Computed values

compound & symmetry & system & method & remark & overall reaction energy per atom removed [eV] \\
\hline
crystalline MnCl$_2$ & R-3m & etch reaction MnCl2(s) + 2 CH3OH(g) → Mn(OCH3)2(g) + 2 HCl(g) & HSE06-D3(BJ)//r²SCAN+rVV10 & only r2SCAN+rVV10 has a lab check's verdict & 4.33 \\
fluorinated monoclinic ZrO2(-111), with 18.0 F per nm² & - & reaction Zr* + 4 F* + PEt3(g) → Zr vacancy + ZrF4(PEt3)(g) at a top Zr atom (originally bonded to 6 F; already out on the surface, 6.4 Å from its lattice site), in a rebuilt form of the surface, 1.33 nm² cell & HSE06-D3(BJ)//r²SCAN+rVV10 & not checked against measurements; the surface has many rebuilt forms, and lower ones may exist; the surface is metastable, as it has a lower form & 1.48 \\
β-phase ZrF$_4$(100) with a single added ZrF$_4$ unit & - & reaction Zr* + 4 F* + 2 HCOOH(g) → ZrF2(HCOO)2(g) + 2 HF(g) at the added Zr atom (originally bonded to 6 F), lateral cell area of 1.54 nm² & r²SCAN+rVV10 & this method missed its lab check on which materials etch & 2.42 \\
crystalline PbF$_2$ & Fm-3m & etch reaction PbF2(s) + HBr(g) → PbFBr(g) + HF(g) & rev-vdW-DF2//r²SCAN+rVV10 & only r2SCAN+rVV10 has a lab check's verdict & 1.74 \\
α-AlF3(01-12) with one added AlF3 unit & - & reaction Al* + 3 F* + 3 Htfac(g) → Al(tfac)3(g) + 3 HF(g) (tfac = trifluoroacetylacetonate) at the added Al atom (originally bonded to 5 F), 1.92 nm² cell & ωB97M-V//r²SCAN+rVV10 & r2SCAN+rVV10 missed its lab check on which materials etch & 1.82 \\
ZnF$_2$(101) & - & reaction Zn* + 2 F* + 2 CH4(g) → Zn vacancy + Zn(CH3)2(g) + 2 HF(g) at a top Zn atom (originally bonded to 5 F), lateral cell area of 1.32 nm² & ωB97M-V//r²SCAN+rVV10 & r2SCAN+rVV10 missed its lab check on which materials etch & 5.30 \\
crystalline LaF$_3$ & P-3c1 & etch reaction LaF3(s) + Htfac(g) → LaF2(tfac)(g) + HF(g) (tfac = trifluoroacetylacetonate) & RPBE//r²SCAN+rVV10 & only r2SCAN+rVV10 has a lab check's verdict & 2.15 \\
five-coordinate site of GaF$_3$(01$\bar{1}$2) & - & reaction Ga* + 3 F* + H2O(g) → Ga vacancy + GaF2(OH)(g) + HF(g) at a top Ga atom (originally bonded to 5 F), lateral cell area of 2.01 nm² & HSE06-D3(BJ)//r²SCAN+rVV10 & r2SCAN+rVV10 missed its lab check on which materials etch & 4.38 \\
crystalline ScF$_3$ & Pm-3m & etch reaction ScF3(s) + Htfac(g) → ScF2(tfac)(g) + HF(g) (tfac = trifluoroacetylacetonate) & rev-vdW-DF2//r²SCAN+rVV10 & only r2SCAN+rVV10 has a lab check's verdict & 2.54 \\
ZrF$_4$ (amorphous) & - & reaction Zr* + 4 F* + CO(g) → Zr vacancy + ZrF4(CO)(g) at a top Zr atom (originally bonded to 6 F), lateral cell area of 1.39 nm² & ωB97M-V//r²SCAN+rVV10 & not checked against measurements; one site of one small amorphous model & 2.68 \\